Calculated properties

According to r2SCAN, the (11-20) surface plane of hexagonal Ba<sub>3</sub>V<sub>2</sub>O<sub>3</sub>S<sub>4</sub> in P6<sub>3</sub>, no. 173 (outermost layer Ba, subsurface S) has a γ<sub>surf</sub> of 0.55 J m⁻².